{"formula": "a free-standing (001) film of 6 cation layers cut from antipolar orthorhombic (Pbca) ZrO2", "case": "indexed on a 10.1 × 5.3 × 5.1 Å cell, at +1.5% biaxial strain, bare", "xc": "r2SCAN on r2SCAN+rVV10 geometries", "remark": "not checked against measurements", "surface energy (mean of both faces, relative to the equally strained crystal) [J m⁻²]": 1.70, "ΔE vs. unstrained bulk m-phase (P21/c) [meV per cation]": 539.2, "bulk energy difference ΔE (equally strained parent crystal minus unstrained monoclinic P21/c) [meV per cation]": 56.3, "abs(E_vac(top face) − E_vac(bottom face)) [eV]": 0.00}
{"formula": "isolated slab with 4 metal-atom layers built from bulk P21/c HfO2 in the (001) orientation", "case": "2 O replaced by 2 F apiece on each surface per 26 Å² cell", "xc": "HSE06 on r2SCAN+rVV10 geometries", "remark": "not checked against measurements", "surface energy (mean of both faces, relative to the crystal and free HF and H2O at 0 K) [J m⁻²]": -0.97, "formation energy relative to bulk monoclinic P21/c and gas-phase HF and H2O at 0 K [meV per cation]": -397.6, "substitution energy per O replaced with 2 F, relative to the clean slab, with HF as reactant and H2O as by-product (negative if exothermic) [eV]": -2.101, "abs(E_vac(top face) − E_vac(bottom face)) [eV]": 0.00, "ionization potential change ΔI compared with the bare slab (bulk valence band top to vacuum level, both faces averaged) [eV]": 1.84}
{"formula": "a free-standing (010) film of 6 cation layers cut from polar orthorhombic (Pca21) Hf0.5Zr0.5O2", "case": "polar axis c, Hf and Zr in alternate planes, with 1 × (O replaced by 2 F) on each face per 27 Å² cell", "xc": "one-shot HSE06 on r2SCAN+rVV10 orbitals and geometries", "remark": "not checked against measurements", "surface energy (mean of both faces, relative to the crystal and free HF and H2O at 0 K) [J m⁻²]": 0.34, "formation energy relative to bulk monoclinic P21/c and gas-phase HF and H2O at 0 K [meV per cation]": 161.5, "E(parent bulk) − E(monoclinic P21/c bulk) [meV per cation]": 66.1, "substitution energy per O replaced with 2 F, relative to the clean slab, with HF as reactant and H2O as by-product (negative if exothermic) [eV]": -2.466, "ionization potential change ΔI compared with the bare slab (bulk valence band top to vacuum level, both faces averaged) [eV]": 1.19}